DFT results

[PBEsol on HSE06 geometries] m-zirconium dioxide, V_Zr-V_O complex, charge -3, spin 1/2, on the O site with 3 Zr at a mean 2.09 Å, about C1 symmetry, nucleus: Zr with 6 O at 2.04 to 2.26 Å, with the most spin (remark: not checked against measurements): ⁹¹Zr nuclear quadrupole coupling constant (NQCC) = -50.6 MHz